At the HSE06+D3 level, C2As2F12N2Te4 (P21/c) shows a shortest N–X distance (X in the first shell) of 1.153 Å and a distance from nitrogen to the furthest atom in its first coordination sphere of 1.153 Å.
At the r²SCAN+D3(BJ) level, C22H14N2 (P21/c) shows a shortest N–X distance (X in the first shell) of 1.010 Å and a distance from nitrogen to the furthest atom in its first coordination sphere of 1.010 Å.
According to r2SCAN, monoclinic C13H11Br2N2Sb (#8) has a shortest N–X distance (X in the first shell) of 1.327 Å and a distance from nitrogen to the furthest atom in its first coordination sphere of 1.354 Å.
At the HSE06+D3 level, monoclinic C2H9N4O4P (#9) shows a shortest N–X distance (X in the first shell) of 1.012 Å and a distance from nitrogen to the furthest atom in its first coordination sphere of 1.034 Å.
At the r²SCAN+D3(BJ) level, monoclinic C4H3Cl2NS (#14) shows a shortest N–X distance (X in the first shell) of 1.296 Å and a distance from nitrogen to the furthest atom in its first coordination sphere of 1.368 Å.
According to HSE06+D3, monoclinic C2H12Ga2N2 (#14) has a shortest N–X distance (X in the first shell) of 1.019 Å and a distance from nitrogen to the furthest atom in its first coordination sphere of 1.019 Å.